Computed values

Formula & Symmetry & System & Method & Result \\
\hline
Rh$_3$Te & I4/mmm & nonmagnetic calculation & r2SCAN & volumetric mass density 9.41 g/cc; cohesive energy per atom 4.79 eV/atom; density of states at the Fermi energy 1.261 per eV per atom \\
MoTaS$_4$ & Pmma & - & r2SCAN & E$_{form}$ -1.08 eV/atom \\